Simulation summary

1. monoclinic Cu3O4 (copper oxide) [P2_1/c], (100) surface: r2SCAN meta-GGA WF 6.01 eV